Simulation summary

With r2SCAN molecular dynamics, we obtain for the recoil ejection of WF from the surface of initially bare W(110), then modified (added F: 3.5 per nm²) (kick along the outward normal to the group WF as a whole with ligands that it shared with its neighbours, which has 10 W-W and 1 F-W bonds to the surface and whose W lies 1.57 Å below the highest atom, 0.85 nm² cell at 0 K, one trajectory after a recoil of 11.69 eV) a mag. moment on the WF (atomic spheres, 16.15 fs) of 0.00 Bohr magnetons, a mag. moment on the WF (atomic spheres, 33.42 fs) of 0.00 Bohr magnetons, a mag. moment on the WF (atomic spheres, 49.95 fs) of 0.00 Bohr magnetons, a mag. moment on the WF (atomic spheres, 72.26 fs) of 2.46 Bohr magnetons, a mag. moment on the WF (atomic spheres, 96.81 fs) of 2.92 Bohr magnetons and a mag. moment on the WF (atomic spheres, 131.26 fs) of 3.56 Bohr magnetons.